| Formula | Symmetry | Case | Functional | Result |
|---|---|---|---|---|
| BaRh2Zn3 | P6/mmm | - | a learned potential, harmonic, on a structure that the potential relaxed and DFT didn't | lowest optical phonon at Γ (negative if imaginary) by a learned potential 69 cm⁻¹; highest phonon at Γ without the LO shift by a learned potential 234 cm⁻¹; lowest phonon among the waves that double the cell (negative if imaginary) by a learned potential 31 cm⁻¹; most imaginary phonon (negative, or 0 if there is none) by a learned potential 0 cm⁻¹; top of the phonon spectrum by a learned potential 239 cm⁻¹; mean phonon frequency by a learned potential 131 cm⁻¹ |
| tetragonal ScMo | #129 | - | a learned potential, harmonic, on a structure that the potential relaxed and DFT didn't | lowest optical phonon at Γ (negative if imaginary) by a learned potential 128 cm⁻¹; highest phonon at Γ without the LO shift by a learned potential 271 cm⁻¹; lowest phonon among the waves that double the cell (negative if imaginary) by a learned potential 57 cm⁻¹; most imaginary phonon (negative, or 0 if there is none) by a learned potential 0 cm⁻¹; top of the phonon spectrum by a learned potential 271 cm⁻¹; mean phonon frequency by a learned potential 192 cm⁻¹ |
| Hf4SnC3 | P63/mmc | element: Hf | a learned potential, harmonic, on a structure that the potential relaxed and DFT didn't | lowest optical phonon at Γ (negative if imaginary) by a learned potential 37 cm⁻¹; highest phonon at Γ without the LO shift by a learned potential 647 cm⁻¹; lowest phonon among the waves that double the cell (negative if imaginary) by a learned potential 22 cm⁻¹; most imaginary phonon (negative, or 0 if there is none) by a learned potential 0 cm⁻¹; top of the phonon spectrum by a learned potential 670 cm⁻¹; mean phonon frequency by a learned potential 307 cm⁻¹ |
| Y2ScN3 | P-3m1 | - | a learned potential, harmonic, on a structure that the potential relaxed and DFT didn't | lowest optical phonon at Γ (negative if imaginary) by a learned potential 135 cm⁻¹; highest phonon at Γ without the LO shift by a learned potential 615 cm⁻¹; lowest phonon among the waves that double the cell (negative if imaginary) by a learned potential 84 cm⁻¹; most imaginary phonon (negative, or 0 if there is none) by a learned potential 0 cm⁻¹; top of the phonon spectrum by a learned potential 626 cm⁻¹; mean phonon frequency by a learned potential 328 cm⁻¹ |
| tetragonal IrIn5 | #140 | - | a learned potential, harmonic, on a structure that the potential relaxed and DFT didn't | lowest optical phonon at Γ (negative if imaginary) by a learned potential 49 cm⁻¹; highest phonon at Γ without the LO shift by a learned potential 222 cm⁻¹; lowest phonon among the waves that double the cell (negative if imaginary) by a learned potential 30 cm⁻¹; most imaginary phonon (negative, or 0 if there is none) by a learned potential 0 cm⁻¹; top of the phonon spectrum by a learned potential 227 cm⁻¹; mean phonon frequency by a learned potential 105 cm⁻¹ |
| rhombohedral AlCrO3 | #148 | - | a learned potential, harmonic, on a structure that the potential relaxed and DFT didn't | lowest optical phonon at Γ (negative if imaginary) by a learned potential 284 cm⁻¹; highest phonon at Γ without the LO shift by a learned potential 749 cm⁻¹; lowest phonon among the waves that double the cell (negative if imaginary) by a learned potential 183 cm⁻¹; most imaginary phonon (negative, or 0 if there is none) by a learned potential 0 cm⁻¹; top of the phonon spectrum by a learned potential 808 cm⁻¹; mean phonon frequency by a learned potential 469 cm⁻¹ |
| Ba3AsP2 | P-62m | - | a learned potential, harmonic, on a structure that the potential relaxed and DFT didn't | lowest optical phonon at Γ (negative if imaginary) by a learned potential 69 cm⁻¹; highest phonon at Γ without the LO shift by a learned potential 356 cm⁻¹; lowest phonon among the waves that double the cell (negative if imaginary) by a learned potential 46 cm⁻¹; most imaginary phonon (negative, or 0 if there is none) by a learned potential 0 cm⁻¹; top of the phonon spectrum by a learned potential 358 cm⁻¹; mean phonon frequency by a learned potential 137 cm⁻¹ |
| Li2ZrWO6 | R3 | - | a learned potential, harmonic, on a structure that the potential relaxed and DFT didn't | lowest optical phonon at Γ (negative if imaginary) by a learned potential 155 cm⁻¹; highest phonon at Γ without the LO shift by a learned potential 909 cm⁻¹; lowest phonon among the waves that double the cell (negative if imaginary) by a learned potential 84 cm⁻¹; most imaginary phonon (negative, or 0 if there is none) by a learned potential 0 cm⁻¹; top of the phonon spectrum by a learned potential 925 cm⁻¹; mean phonon frequency by a learned potential 379 cm⁻¹ |
| rhombohedral BaGa2Sb2O7 | #155 | - | a learned potential, harmonic, on a structure that the potential relaxed and DFT didn't | lowest optical phonon at Γ (negative if imaginary) by a learned potential 21 cm⁻¹; highest phonon at Γ without the LO shift by a learned potential 925 cm⁻¹; lowest phonon among the waves that double the cell (negative if imaginary) by a learned potential 20 cm⁻¹; top of the phonon spectrum by a learned potential 947 cm⁻¹ |
| monoclinic Fe3CoB4 | #6 | - | a learned potential, harmonic, on a structure that the potential relaxed and DFT didn't | lowest optical phonon at Γ (negative if imaginary) by a learned potential 195 cm⁻¹; highest phonon at Γ without the LO shift by a learned potential 777 cm⁻¹; lowest phonon among the waves that double the cell (negative if imaginary) by a learned potential 126 cm⁻¹; most imaginary phonon (negative, or 0 if there is none) by a learned potential 0 cm⁻¹; top of the phonon spectrum by a learned potential 787 cm⁻¹; mean phonon frequency by a learned potential 407 cm⁻¹ |
| LiNbO3-type ZnSnO3 | R3c | - | a learned potential, harmonic, on a structure that the potential relaxed and DFT didn't | lowest optical phonon at Γ (negative if imaginary) by a learned potential 122 cm⁻¹; highest phonon at Γ without the LO shift by a learned potential 734 cm⁻¹; lowest phonon among the waves that double the cell (negative if imaginary) by a learned potential 92 cm⁻¹; most imaginary phonon (negative, or 0 if there is none) by a learned potential 0 cm⁻¹; top of the phonon spectrum by a learned potential 764 cm⁻¹; mean phonon frequency by a learned potential 360 cm⁻¹ |
| rhombohedral Ag4Mn3O8 | #155 | - | a learned potential, harmonic, on a structure that the potential relaxed and DFT didn't | lowest optical phonon at Γ (negative if imaginary) by a learned potential -16 cm⁻¹; highest phonon at Γ without the LO shift by a learned potential 651 cm⁻¹; lowest phonon among the waves that double the cell (negative if imaginary) by a learned potential -16 cm⁻¹; most imaginary phonon (negative, or 0 if there is none) by a learned potential -16 cm⁻¹; top of the phonon spectrum by a learned potential 665 cm⁻¹ |